r2SCAN+rVV10 shifted to the HSE06 gap predicts that Tl2BaThSe4 (space group P2/m, #10) has a refractive index in the long-wavelength limit of 2.65, an electronic contribution to the dielectric constant of 7.02, an index of refraction n for 589 nm light of 2.94, a Δn (long-wavelength limit) of 0.107, a Δn(589 nm) of 0.187 and a direct absorption edge (α = 1 μm⁻¹) of 2.40 eV. r2SCAN+rVV10 shifted to the HSE06 gap gives C5H6O4Zn (space group P2/c, #13) a direct absorption edge (α = 1 μm⁻¹) of 7.00 eV, a theoretical onset–gap separation (E_onset − E_gap) of 0.24 eV, a direct absorption edge (α = 10 μm⁻¹) of 7.33 eV, a direct contribution to the absorption coefficient at 589 nm of 0.00 per μm and a limiting efficiency of a 0.5-micrometre-thick solar cell based on the direct absorption spectrum of 0.0 %.